Simulation summary

Q: What does BLYP give for C15 YFe$_{2}$?
A: The spin moment of Y is 0.30 μB and the spin moment of Fe is 1.99 μB.
Measurements on it find an ordered moment of 1.77 μB (cubic, for Fe, from net magnetization and neutron Y moment).